Calculated properties

r2SCAN gives Ni5CuAl4 (P4/mmm) a formation energy of -0.54 eV/atom.